compound  space group  system  functional  remark  result
bixbyite In2O3  -  (N_O–Mo_In) defect complex, charge +2, C1 symmetry, local vibrational mode: the 2nd highest of 4 found about its light atoms, mostly of atoms other than the defect's N  RPBE at r2SCAN's lattice  its lab check passed, but had no case like this  harmonic frequency 659 1/cm
cubic CdS  No. 216  Ba_Cd  HSE06  -  distance between Ba and its nearest neighbor S in the +2 charge state 2.88 Å; magnitude of the Ba displacement from its lattice site for defect charge +2 1.47 Å
Al(CH3)2Cl adsorbed on the Al-terminated NiAl(100) surface  -  -  r2SCAN+rVV10//rev-vdW-DF2  the same calculation in rev-vdW-DF2 missed its lab check on binding energies  ΔG_ads (harmonic approximation, 200 °C, 10 Pa) -0.80 eV; ΔG_ads (harmonic approximation, 300 °C, 10 Pa) -0.52 eV; ΔG_ads (harmonic approximation, 400 °C, 10 Pa) -0.25 eV
α-SiO2 (cristobalite) (101) functionalized with 4.9 NH2 groups per nm²  -  etch step (*O)3Si(NH2) + HCl(g) → (*O)3SiCl + NH3(g) (HCl replacing NH2), supercell cross-section 1.63 nm²  HSE06-D3(BJ)//r2SCAN+rVV10 with a ωB97M-V cluster correction  r2SCAN+rVV10 missed its lab check on barriers; a higher saddle may lie on the way; a lower path may exist; a proton is already shared or passed in the adsorbed state; the saddle covers only a later part of the step; the surface is metastable, as it has a lower form  barrier height ΔE‡ above the adsorbed pre-reaction complex 1.10 eV